- hafnium tungsten oxide HfW2O8 in #164: r2SCAN+rVV10 (remark: doubtful: it relaxed to a cell whose proportions differ from the given one's by over 8%) calculated band gap 4.25 eV
- intermetallic HfCu2Al in #194: r2SCAN meta-GGA density 9.233 g/cm³, mean distance to the nearest neighbour 2.556 Å, lattice constant a 4.178 Å, lattice constant c 7.915 Å, mean distance from the Hf site to its 8 nearest neighbours 2.717 Å
- Al3NAs2 in #119, (001)-plane biaxial strain: +1.5%: evGW0@r2SCAN calculated smallest direct gap 1.460 eV
- strontium iridium germanide SrIrGe2 in #166: HSE06 hybrid DFT lowest optical phonon at the zone centre (negative if imaginary) -52.99 cm⁻¹
- molybdenum boride MoB2 in #59: HSE06 hybrid DFT (remark: without LO-TO splitting) top optical phonon 775 cm⁻¹
- intermetallic Ni2PtPd in #123: r2SCAN meta-GGA volume 13.0 Å³ per atom
- lanthanum scandium lutetium oxide LaSc2LuO6 in #156, cell parameters taken from LaY2LuO6: DD-r2SCANH calculated smallest direct gap 5.700 eV
- ordered Mg0.5Zn0.5Al2O4 in #160: DFT (PBEsol) volume 9.4 Å³ per atom
- K2AsBr5 in #5, cell parameters taken from K2SbBr5: HSEsol calculated smallest direct gap 3.002 eV
- intermetallic Ca2NiPtGa in #44, at a pressure of 4.5 GPa: r2SCAN+rVV10 density of states within about 0.2 eV of the Fermi level 0.467 states/eV per atom
- alpha-TiPd, shear strain of +3.38% between the [001] and [100] directions: HSE06 hybrid DFT calculated band gap 0.00 eV
- intermetallic HfPt5Al in #123: HSE06 hybrid DFT (remark: doubtful: it includes the strain energy of another functional's geometry) energy of formation -1.14 eV per atom